Calculated properties

Formula  Space group  Functional  Result  observed
chromium monogermanide (110) surface  #198  r2SCAN  γ_surf 1.0 J/m²  -
Fe3 Lu2 Si4  #63  r2SCAN  volumetric mass density 7.53 g/cm^3; energy above the lowest-energy combination of other phases 30 meV/atom; cohesive energy per atom 5.14 eV atom⁻¹; electronic density of states at the Fermi level N(EF) 0.32 per eV per atom  -
Ge1 S2 Se1  #2  r2SCAN  volumetric mass density 3.13 g/cm^3; cohesive energy per atom 3.30 eV atom⁻¹  -
Cu2 F6 Na1  #12  r2SCAN  volumetric mass density 3.98 g/cm^3; energy above the lowest-energy combination of other phases -3 meV/atom; cohesive energy per atom 3.61 eV atom⁻¹  -
PZT 25/75  #107  r2SCAN+rVV10  shear modulus 54 GPa; E-modulus 138 GPa  -
Ba12 Bi9 Lu5 O42  #87  r2SCANh  calculated E_gap 0.8 eV  -
Co8 Ge8 Li8 Mn3 Ti5  #217  r2SCAN  magnetic moment 0.3 μ_B/atom  -
MnF3  Pnma  r2SCAN+U+rVV10  ΔEf -2.8 eV atom⁻¹  MnF3 (C2/c): formation enthalpy = -1071.1 kJ/mol (298 K)